Formula	Space group	Functional	Remark	E_mix (ref. VO2 and HfO2, both P42/mnm) [meV atom⁻¹]
HfVO4	No. 109	SevenNet-0 (machine-learned potential)	doubtful: the cell and its end members may not have kept one structure	22.45